| crystal | symmetry | case | measured | theory | remark | result |
|---|---|---|---|---|---|---|
| Sr3PbSe4 | Pmmm, no. 47 | - | - | HSE06 hybrid DFT | - | calculated lowest direct bandgap 2.623 eV; hole conductivity effective mass (directional harmonic mean) 0.403 m0 |
| IrSnSe | P21/c, no. 14 | - | - | DFT (PBEsol) | - | frequency of the lowest Γ-point optical mode (negative values denote imaginary frequencies) 81.02 cm⁻¹ |
| SiF4 | I-43m, no. 217 | at 4 GPa | - | DFT-LDA | - | calculated band gap 7.47 eV |
| CaRhNiSi2 | I-4m2, no. 119 | +2.4% uniaxial strain along [110] | - | AM05 | - | mean atomic volume 15.7 Å3/atom |
| Zr4FePd | P4/mmm, no. 123 | - | - | PBEsol+SOC | - | mean density of states in a window of roughly ±0.2 eV centred on EF 1.073 states/eV per atom; maximum site-projected spin moment 1.098 Bohr magnetons; maximum absolute m_orb over all atomic sites 0.030 Bohr magnetons |
| D019 TiAl3 | - | - | TiAl3 (I4/mmm): formation enthalpy = -142.26 kJ/mol, or -0.36861 eV/atom (298 K) | vdW-DF3-opt2 | - | ΔEf -0.32 eV per atom |
| SrMgSe2 | R-3m, no. 166 | +1.5% biaxial strain in the (0001) plane | - | r2SCAN meta-GGA | - | E_strained − E_unstrained 3.464 meV per atom; average in-plane stress (σxx + σyy)/2 (tensile > 0) 1.486 GPa |
| Hf3NbN4 | Pmmm, no. 47 | - | - | HSE06 hybrid DFT | - | calculated band gap 0.00 eV |
| ordered Hg0.4Zn0.6Se0.8Te0.2 | R3m, no. 160 | +1% biaxial strain in the (0001) plane | - | HSE06 hybrid DFT | - | calculated band gap 0.67 eV |
| Ti4Co3Cu | Pmmm, no. 47 | - | - | r2SCAN meta-GGA | doubtful | mean density of states in a window of roughly ±0.2 eV centred on EF 0.600 states/eV per atom; near-EF spin polarization 44.22 %; maximum site-projected spin moment 1.466 Bohr magnetons |
| Cd2Zn2STe3 | P3m1 | - | - | DFT (PBEsol) | without LO-TO splitting | maximum zone-center phonon frequency (no LO-TO splitting) 277 cm⁻¹ |
| BeCu2GeSe4 | I-42m, no. 121 | - | - | HSE06 hybrid DFT | - | calculated lowest direct bandgap 0.801 eV |